Calculated properties

At the r2SCAN level, intermetallic MgAg$_{2}$Ga$_{3}$ (space group Pmc2$_{1}$, orthorhombic) shows an E$_{form}$ of 0.01 eV per atom.
At the r2SCAN level, the barium gold fluoride Ba$_{2}$AuF$_{6}$ (space group Cmce, orthorhombic) shows an E$_{form}$ of -3.10 eV per atom.
According to r2SCAN, Hf2MoRu (space group P4/mmm) has an E$_{form}$ of -0.41 eV per atom.
At the r2SCAN level, intermetallic LaMg$_{2}$In$_{3}$ (space group P6$_{3}$/mmc, hexagonal) shows an E$_{form}$ of -0.36 eV per atom.
According to r2SCAN, the iron palladium antimonide Fe$_{2}$Pd$_{9}$Sb (space group P4/mmm, tetragonal) has an E$_{form}$ of -0.22 eV per atom.
At the r2SCAN+U level, BaYCrO4 (space group Pnma) shows an E$_{form}$ of -3.16 eV per atom.
At the r2SCAN level, Mo2Pt9Zn (space group P4/mmm) shows an E$_{form}$ of -0.29 eV per atom.
According to r2SCAN, YScTeSe (space group R3m) has an E$_{form}$ of -1.66 eV per atom.
According to r2SCAN, FrRb2SiF7 (space group P4/mbm) has an E$_{form}$ of -3.31 eV per atom.
According to r2SCAN, the strontium magnesium nickel germanide Sr$_{2}$MgNi$_{3}$Ge$_{4}$ (space group P-4m2, tetragonal) has an E$_{form}$ of -0.45 eV per atom.
At the r2SCAN+rVV10 level, C8H4Br3N (space group P21/c) shows an E$_{form}$ of 0.07 eV per atom.
According to r2SCAN, Na2UTeO7 (space group Ama2) has an E$_{form}$ of -2.25 eV per atom.
According to r2SCAN, the strontium nickel copper germanide SrNiCuGe$_{2}$ (space group I-4m2, tetragonal) has an E$_{form}$ of -0.44 eV per atom.
According to r2SCAN+U, the copper palladium fluoride Cu$_{2}$PdF$_{8}$ (space group P2$_{1}$/c, monoclinic) has an E$_{form}$ of -1.67 eV per atom.
At the r2SCAN+rVV10 level, Zr(BH$_{4}$)$_{4}$ (space group P-43m, cubic) shows an E$_{form}$ of -0.19 eV per atom.
According to r2SCAN+U, TlCuAsO$_{4}$ (space group C2/c, monoclinic) has an E$_{form}$ of -1.23 eV per atom.
According to r2SCAN, Ba2HfO2S2 (space group I4/mmm) has an E$_{form}$ of -2.93 eV per atom.
According to r2SCAN, LaNiSb (space group I41md) has an E$_{form}$ of -0.95 eV per atom.
At the r2SCAN level, the calcium zinc silicide Ca$_{6}$Zn$_{5}$Si (space group Cmmm, orthorhombic) shows an E$_{form}$ of -0.27 eV per atom.
According to r2SCAN, intermetallic Sc$_{4}$PdAu$_{2}$Zn (space group R-3m, rhombohedral) has an E$_{form}$ of -0.76 eV per atom.
At the r2SCAN level, IrAsP (space group P2$_{1}$, monoclinic) shows an E$_{form}$ of -0.68 eV per atom.
At the r2SCAN level, intermetallic SrPtZn$_{2}$Ga (space group Imm2, orthorhombic) shows an E$_{form}$ of -0.55 eV per atom.
According to r2SCAN+U, Ba2LaUO6 (space group R-3) has an E$_{form}$ of -3.53 eV per atom.
According to r2SCAN+U, the gadolinium chromium fluoride GdCrF$_{6}$ (space group R-3, rhombohedral) has an E$_{form}$ of -3.68 eV per atom.
At the r2SCAN level, trigonal Li₃PrSb₂ (lithium praseodymium antimonide) (space group P-3m1, trigonal) shows an E$_{form}$ of -1.00 eV per atom.
At the r2SCAN level, the yttrium palladium germanide YPd$_{4}$Ge$_{12}$ (space group Im-3, cubic) shows an E$_{form}$ of -0.20 eV per atom.
At the r2SCAN level, Sr2CuAg3Sn4 (space group P-4m2) shows an E$_{form}$ of -0.34 eV per atom.
At the r2SCAN level, the yttrium iron gallium carbide Y$_{2}$Fe$_{2}$Ga$_{2}$C (space group C2/m, monoclinic) shows an E$_{form}$ of -0.46 eV per atom.
At the r2SCAN+rVV10 level, intermetallic CaScBi$_{2}$ (space group R-3m, rhombohedral) shows an E$_{form}$ of -0.83 eV per atom.
At the r2SCAN level, Rb2KHgF5 (space group Immm) shows an E$_{form}$ of -2.44 eV per atom.
At the r2SCAN+rVV10 level, the thallium gold plutonium selenide Tl$_{2}$Au$_{2}$PuSe$_{4}$ (space group C2/m, monoclinic) shows an E$_{form}$ of -0.69 eV per atom.
According to r2SCAN, intermetallic MgFe$_{6}$Sn$_{6}$ (space group P6/mmm, hexagonal) has an E$_{form}$ of 0.07 eV per atom.